Ca<sub>3</sub>Ir<sub>4</sub>Ge<sub>4</sub> [#217] | r²SCAN | magnitude of C<sub>Q</sub>(Ge) 65.1 MHz | maximum germanium nuclear quadrupole resonance (NQR) frequency 10.8 MHz
Ce<sub>2</sub>AuP<sub>3</sub> [#62] | r²SCAN | E<sub>f</sub> -1.23 eV/atom
BaYCuSe3 [Cmcm] | r²SCAN+rVV10 | effective mass of electrons along the crystallographic a axis 0.34 m₀ | effective mass of electrons along the crystallographic b axis 0.83 m₀ | electron effective mass m<sub>e</sub>* along the c direction 0.91 m₀
CaCuAuP [#129] | r²SCAN | E<sub>f</sub> -0.70 eV/atom